First-principles data

compound	symmetry	method	remark	magnetic moment [μB/atom]
NiWO4	P312	r²SCAN+U	the magnetic order is undecided	0.1